DFT results

1. amorphous ternary oxide containing gallium and zinc in a mole ratio of 2 to 1, Ga atom (neighbours O at 1.83, 1.84, 1.86 and 1.88 Å; nearest metal Zn at 3.03 Å; 4.47 Å from the defect) at an O vacancy (charge +1; the missing O was bonded to 2 Ga and 1 Zn; nearest metals Ga at 1.6 Å, Zn at 2.0 Å, Ga at 2.5 Å, Zn at 2.9 Å and Ga at 3.1 Å): HSE06 on r²SCAN geometries (remark: a learned potential made the glass; this form is never the stable one in HSE06) N_s↑ − N_s↓ in the atom's PAW sphere 0.004 electrons, p-electron spin moment of the atom within its PAW sphere 0.004 electrons, local d spin magnetization in the PAW sphere 0.001 electrons
2. amorphous ternary oxide containing gallium and zinc in a mole ratio of 1 to 2, Zn atom (neighbours O at 1.93, 1.95 and 1.96 Å; H at 1.68 Å; nearest metal Zn at 2.89 Å; 1.68 Å from the defect) at interstitial H (charge 0; as H on metal; nearest metals Zn at 1.7 Å, Zn at 1.9 Å, Ga at 2.9 Å, Zn at 3.6 Å and Ga at 3.7 Å): HSE06 on r²SCAN geometries (remark: a learned potential made the glass; the structure isn't a minimum in HSE06; this form is never the stable one in HSE06) N_s↑ − N_s↓ in the atom's PAW sphere -0.013 electrons, p-electron spin moment of the atom within its PAW sphere 0.020 electrons, local d spin magnetization in the PAW sphere 0.080 electrons
3. amorphous Ga-Zn oxide (Ga:Zn = 1:5), H atom (neighbours Zn at 1.77 Å (which has 4 O), Zn at 1.83 Å (3 O); nearest O at 2.49 and 2.50 Å) with the most spin in its sphere at interstitial H (charge 0; as H on metal; nearest metals Zn at 1.8 Å, Zn at 1.8 Å, Zn at 2.6 Å, Zn at 2.7 Å and Zn at 3.1 Å): DFT-r2SCAN (remark: a learned potential made the glass; the structure isn't a minimum in HSE06; this form is never the stable one in HSE06) N_s↑ − N_s↓ in the atom's PAW sphere 0.162 electrons
4. amorphous In-Ga-Zn oxide (In:Ga:Zn = 2:1:2), O atom (neighbours Zn at 1.97 Å (which has 4 O), In at 2.13 Å (5 O), In at 2.20 Å (4 O), In at 2.25 Å (6 O); 3.09 Å from the defect) at an O vacancy holding one H (charge 0; as H on metal; the missing O was bonded to 2 In and 1 Zn; nearest metals Zn at 1.8 Å, In at 2.1 Å, In at 2.4 Å, Zn at 2.9 Å and Ga at 3.6 Å): DFT-r2SCAN (remark: a learned potential made the glass; this form is never the stable one in HSE06) N_s↑ − N_s↓ in the atom's PAW sphere 0.009 electrons, p-electron spin moment of the atom within its PAW sphere 0.109 electrons
5. reduced-density amorphous InGaZnO4 (ρ = 5.24 g cm⁻³), H atom (neighbours Zn at 1.77 Å (which has 4 O), In at 2.38 Å (5 O); nearest O at 2.29 and 2.43 Å) with the most spin in its sphere at interstitial H (charge 0; as H on metal; nearest metals Zn at 1.8 Å, In at 2.4 Å, Zn at 2.6 Å, In at 2.7 Å and Zn at 2.8 Å): DFT-r2SCAN (remark: a learned potential made the glass; the structure isn't a minimum in HSE06; this form is never the stable one in HSE06) N_s↑ − N_s↓ in the atom's PAW sphere 0.213 electrons
6. amorphous mixed oxide of indium, gallium and zinc in the atomic proportions 1:1:2, O atom (neighbours Ga at 1.82 Å (which has 3 O), Zn at 1.92 Å (4 O), In at 2.14 Å (6 O); 2.72 Å from the defect) at an O vacancy (charge +1; the missing O was bonded to 1 Ga and 3 Zn; nearest metals Ga at 1.6 Å, Zn at 2.0 Å, Zn at 2.1 Å, Zn at 2.3 Å and Zn at 3.3 Å): LAK on r²SCAN geometries (remark: a learned potential made the glass; this form is never the stable one in HSE06) N_s↑ − N_s↓ in the atom's PAW sphere 0.005 electrons, p-electron spin moment of the atom within its PAW sphere 0.061 electrons
7. amorphous ternary oxide containing gallium and zinc in a mole ratio of 1 to 1, Zn atom (neighbours O at 1.96, 1.96 and 1.99 Å; nearest metal Zn at 2.95 Å; 1.91 Å from the defect) with the most spin in its sphere at an O vacancy (charge +1; the missing O was bonded to 2 Ga and 1 Zn; nearest metals Zn at 1.9 Å, Ga at 2.1 Å, Ga at 2.3 Å, Ga at 3.2 Å and Zn at 3.2 Å): HSE06 on r²SCAN geometries (remark: a learned potential made the glass; it may ionize in a larger cell; this form is never the stable one in HSE06) N_s↑ − N_s↓ in the atom's PAW sphere 0.098 electrons, p-electron spin moment of the atom within its PAW sphere 0.055 electrons, local d spin magnetization in the PAW sphere -0.003 electrons
8. amorphous In-Zn oxide (In:Zn = 1:1), H atom (neighbours Zn at 1.63 Å (which has 3 O), Zn at 1.87 Å (4 O), In at 2.42 Å (5 O); nearest O at 2.20 and 2.65 Å) at interstitial H (charge 0; as H on metal; nearest metals Zn at 1.6 Å, Zn at 1.9 Å, In at 2.4 Å, Zn at 3.1 Å and Zn at 3.2 Å): HSE06 on r²SCAN geometries (remark: a learned potential made the glass; the structure isn't a minimum in HSE06; this form is never the stable one in HSE06) N_s↑ − N_s↓ in the atom's PAW sphere 0.161 electrons
9. amorphous In-Ga oxide (In:Ga = 1:2), O atom (neighbours Ga at 1.98 Å (which has 5 O), Ga at 2.03 Å (4 O), In at 2.23 Å (7 O), In at 2.27 Å (5 O); 2.59 Å from the defect) at an O vacancy (charge +1; the missing O was bonded to 3 Ga; nearest metals Ga at 1.8 Å, Ga at 2.0 Å, Ga at 2.2 Å, In at 3.3 Å and Ga at 3.4 Å): HSE06 on r²SCAN geometries (remark: a learned potential made the glass; this form is never the stable one in HSE06) N_s↑ − N_s↓ in the atom's PAW sphere 0.007 electrons, p-electron spin moment of the atom within its PAW sphere 0.069 electrons
10. amorphous mixed oxide of indium, gallium and zinc in the atomic proportions 1:3:2, Zn atom (neighbours O at 1.90, 1.91 and 2.00 Å; H at 1.85 Å; nearest metal Zn at 2.74 Å; 1.66 Å from the defect) at an O vacancy holding two H (charge +1; as one H on metal and a hydroxyl; the missing O was bonded to 2 Ga and 2 Zn; nearest metals Zn at 1.7 Å, Ga at 1.9 Å, Ga at 2.3 Å, Zn at 2.5 Å and Ga at 3.4 Å): LAK on r²SCAN geometries (remark: a learned potential made the glass; it may ionize in a larger cell; this form is never the stable one in HSE06) N_s↑ − N_s↓ in the atom's PAW sphere 0.029 electrons, p-electron spin moment of the atom within its PAW sphere 0.032 electrons, local d spin magnetization in the PAW sphere 0.011 electrons
11. amorphous mixed oxide of indium, gallium and zinc in the atomic proportions 1:3:6, O atom (neighbours Ga at 1.90 Å (which has 3 O), Zn at 1.93 Å (4 O), Zn at 1.99 Å (4 O), Zn at 2.28 Å (5 O); 2.73 Å from the defect) at an O vacancy (charge +1; the missing O was bonded to 2 Ga and 1 Zn; nearest metals Ga at 1.8 Å, Zn at 2.2 Å, Ga at 2.3 Å, Zn at 3.1 Å and Ga at 3.1 Å): HSE06 on r²SCAN geometries (remark: a learned potential made the glass; it may ionize in a larger cell; this form is never the stable one in HSE06) N_s↑ − N_s↓ in the atom's PAW sphere 0.009 electrons, p-electron spin moment of the atom within its PAW sphere 0.053 electrons
12. amorphous mixed oxide of indium, gallium and zinc in the atomic proportions 1:2:1, In atom (neighbours O at 2.09, 2.14, 2.17, 2.18, 2.20 and 2.27 Å; nearest metal Zn at 3.03 Å; 4.89 Å from the defect) at an O vacancy (charge +1; the missing O was bonded to 1 In, 1 Ga and 1 Zn; nearest metals In at 1.9 Å, Zn at 2.0 Å, Ga at 2.7 Å, Zn at 3.4 Å and Ga at 3.5 Å): LAK on r²SCAN geometries (remark: a learned potential made the glass; it may ionize in a larger cell; this form is never the stable one in HSE06) N_s↑ − N_s↓ in the atom's PAW sphere 0.003 electrons, p-electron spin moment of the atom within its PAW sphere 0.001 electrons, local d spin magnetization in the PAW sphere 0.001 electrons
13. amorphous mixed oxide of indium, gallium and zinc in the atomic proportions 2:3:1, Ga atom (neighbours O at 1.81, 1.81 and 1.83 Å; nearest metal Ga at 3.12 Å; 1.88 Å from the defect) at an O vacancy holding one H (charge 0; as H on metal; the missing O was bonded to 1 In and 2 Ga; nearest metals Ga at 1.8 Å, Ga at 1.9 Å, In at 2.2 Å, Ga at 3.5 Å and Ga at 3.8 Å): DFT-r2SCAN (remark: a learned potential made the glass; this form is never the stable one in HSE06) N_s↑ − N_s↓ in the atom's PAW sphere 0.020 electrons, p-electron spin moment of the atom within its PAW sphere 0.044 electrons, local d spin magnetization in the PAW sphere 0.012 electrons
14. amorphous ternary oxide containing gallium and zinc in a mole ratio of 5 to 1, O atom (neighbours Ga at 1.87 Å (which has 3 O), Ga at 1.88 Å (4 O), Ga at 2.09 Å (5 O); 2.49 Å from the defect) at an O vacancy (charge +1; the missing O was bonded to 3 Ga and 1 Zn; nearest metals Ga at 1.7 Å, Ga at 2.1 Å, Ga at 2.1 Å, Zn at 2.7 Å and Ga at 3.5 Å): DFT-r2SCAN (remark: a learned potential made the glass; this form is never the stable one in HSE06) N_s↑ − N_s↓ in the atom's PAW sphere 0.006 electrons, p-electron spin moment of the atom within its PAW sphere 0.053 electrons
15. amorphous mixed oxide of indium, gallium and zinc in the atomic proportions 5:1:6, O atom (neighbours Ga at 1.84 Å (which has 3 O), Zn at 2.07 Å (5 O), In at 2.21 Å (5 O), In at 2.56 Å (5 O); 2.49 Å from the defect) at an O vacancy holding one H (charge 0; as H on metal; the missing O was bonded to 3 In and 1 Ga; nearest metals In at 2.2 Å, Ga at 2.5 Å, In at 2.7 Å, In at 2.9 Å and Zn at 3.4 Å): DFT-r2SCAN (remark: a learned potential made the glass; it may ionize in a larger cell; this form is never the stable one in HSE06) N_s↑ − N_s↓ in the atom's PAW sphere 0.005 electrons, p-electron spin moment of the atom within its PAW sphere 0.055 electrons
16. amorphous In-Ga-Zn oxide (In:Ga:Zn = 4:1:1), Zn atom (neighbours O at 1.94, 1.94, 2.02 and 2.13 Å; H at 1.73 Å; nearest metal Zn at 2.66 Å; 1.73 Å from the defect) at interstitial H (charge 0; as H on metal; nearest metals Zn at 1.7 Å, In at 2.7 Å, In at 2.7 Å, In at 2.8 Å and In at 3.0 Å): DFT-r2SCAN (remark: a learned potential made the glass; this form is never the stable one in HSE06) N_s↑ − N_s↓ in the atom's PAW sphere -0.017 electrons, p-electron spin moment of the atom within its PAW sphere -0.001 electrons, local d spin magnetization in the PAW sphere 0.078 electrons